First-principles data

Li2Mo3Ir15 in C2/m, monoclinic by DFT-PBEsol → formation energy from the elements -0.23 eV/atom
MgZnNF in P-6m2 by DFT (r2SCAN) → formation energy from the elements -1.43 eV/atom
Ba2SbCl in R-3m, rhombohedral by r2SCAN+rVV10 → calculated density 4.61 g/cc, energy relative to competing phases 76 meV/atom, cohesive energy per atom 4.07 eV/atom
RbTe4 in P21/c, monoclinic by r2SCAN+rVV10 (remark: without LO-TO splitting) → top zone-centre optical mode 166 cm⁻¹
Cs4PtH4 in P4/nmm by r2SCAN+rVV10 → calculated density 3.15 g/cc, energy relative to competing phases 16 meV/atom, cohesive energy per atom 2.42 eV/atom
NbOCl3 in Imm2, orthorhombic by r2SCAN+D4 → formation energy from the elements -1.97 eV/atom; vs measured: NbOCl3 (P42/mnm): formation enthalpy = -879.5 kJ/mol (298 K)
K4In13Bi10 in I-43m, cubic by r2SCAN+rVV10 → net magnetic moment μ 0.00 μB per atom
chalcopyrite MgGeAs2 by DFT (r2SCAN) → calculated density 4.14 g/cc
FeTe2 in Pa-3, cubic by DFT (r2SCAN) → calculated density 6.98 g/cc, energy relative to competing phases 47 meV/atom, cohesive energy per atom 3.11 eV/atom, DOS at EF 0.46 per eV per atom; vs measured: FeTe2 (Pnnm): density = 8.094 g/cm³ (300 K), cohesive energy = 3.02 eV per atom (atomization enthalpy at 298 K, from formation enthalpy)
Sc5Zr3In4N4 in P3m1, trigonal by r2SCAN, from the Fermi surface → average Drude plasma frequency 3.71 eV
KBiOF2 in P4/nmm, tetragonal by DFT (r2SCAN) → formation energy from the elements -2.32 eV/atom
ZrPtP in P63/mmc, hexagonal by DFT-PBEsol → calculated density 10.49 g/cc, DOS at EF 0.49 per eV per atom
NaTiON in Pmmn, orthorhombic, no spin by DFT (r2SCAN) → calculated density 3.26 g/cc, cohesive energy per atom 5.42 eV/atom
KSnP in P63mc, hexagonal by r2SCAN+rVV10 → formation energy from the elements -0.47 eV/atom
Ge4Ir6As4S9 in Cmc21, orthorhombic by DFT (r2SCAN) → calculated density 8.46 g/cc, energy relative to competing phases 45 meV/atom, cohesive energy per atom 4.77 eV/atom
Cs3GaWO6 in Cmc21, orthorhombic by DFT (r2SCAN) → net magnetic moment μ 0.00 μB per atom
KMn2SbSe in I4mm, tetragonal, transition: Néel by r2SCAN+rVV10 fit to orders, mean field → Néel temperature in the mean-field approximation from a fit to the energies of magnetic configurations 1274 K
B8 AlAs by DFT (r2SCAN) → formation energy from the elements -0.31 eV/atom; vs measured: AlAs (F-43m): formation enthalpy = -27.8 kcal/mol (298 K)
Pb2SnF6 in Aem2, orthorhombic by DFT (r2SCAN) → formation energy from the elements -2.51 eV/atom
Ca4SbAsO in I4mm, tetragonal by hybrid DFT (HSE06) → calculated smallest direct band-gap energy Eg,dir 2.05 eV
TlSbS4 in P4/nbm, tetragonal by rev-vdW-DF2 → net magnetic moment μ 0.00 μB per atom
Pb2HgBr6 in P-1, triclinic by rev-vdW-DF2 → calculated bandgap energy 2.25 eV
La2Zn2I in R-3m, rhombohedral by DFT (r2SCAN) → calculated density 6.15 g/cc, energy relative to competing phases -55 meV/atom, cohesive energy per atom 3.22 eV/atom, DOS at EF 0.25 per eV per atom
NaAlSiO4 in P1, triclinic by r2SCAN+rVV10 (remark: without LO-TO splitting) → top zone-centre optical mode 1107 cm⁻¹
Li2NiN in P6/mmm, hexagonal by DFT (r2SCAN) (remark: the magnetic order is undecided) → magnitude of the spin polarization at the Fermi level 4 %, ferromagnetic stabilization energy relative to the lowest competing magnetic order 0.0 meV per magnetic atom
Hg2SnSe4 in I-4 by r2SCAN+rVV10 → calculated smallest direct band-gap energy Eg,dir 0.56 eV
Rb12Zr6AsF33 in P1, triclinic by DFT (r2SCAN) (remark: without LO-TO splitting) → top zone-centre optical mode 582 cm⁻¹
Ti3Ir2B2 in Cmmm, orthorhombic by DFT (r2SCAN) → V/N 12.1 Å³ per atom
Sr2ScO3Cl in P4/nmm by r2SCAN+rVV10 → m*_DOS,e 0.76 m0, effective electron mass mn* in the direction of lowest mass 0.44 m0, heaviest principal electron mass 2.13 m0, energy separation to the next conduction band at the CBM 0.04 eV, valence-band DOS effective mass 3.67 m0, effective hole mass mh* along the direction of smallest mass 1.17 m0
RbSrSb in P4/nmm, tetragonal by DD-RSH-CAM with spin-orbit coupling → calculated DD-RSH-CAM direct–fundamental gap difference Eg,dir − Eg 0.00 eV
MgBeSe2 in I-42d by hybrid DFT (HSE06) → calculated smallest direct band-gap energy Eg,dir 3.65 eV
Sb2Te2S in R-3m by rev-vdW-DF2 → net magnetic moment μ 0.00 μB per atom